Computed values

thermal ALD of Mo on Mo(110) from MoO2(acac)2, then NH3 (doses: 10 Pa for 2 s then 100 Pa for 10 s, with 5 s purges, acac: acetylacetonate) was studied in a mean-field microkinetic model on rev-vdW-DF2 (worse than guessing on published processes) (remark: this model missed its lab check; the model has no sink for the precursor's carbon, so any that stays limits growth; no growth of Mo, with solid C favoured; that may be false, as this functional puts deposition too far uphill), where its net Mo atom uptake per ALD cycle at 200 °C equals 0.00 atoms/nm² and its net Mo atom uptake per ALD cycle at 300 °C equals 0.00 atoms/nm².